Task: estimate the r²SCAN+rVV10 result for C26H38CuN4O8 (P1).
Answer: layer thickness between outermost nuclei 8.52 Å, layer spacing in the crystal 6.39 Å and shortest contact between layers 2.11 Å

Task: estimate the r²SCAN+rVV10 result for potassium phthalimide (P2₁/c).
Answer: layer thickness between outermost nuclei 13.67 Å, layer spacing in the crystal 13.45 Å and shortest contact between layers 2.29 Å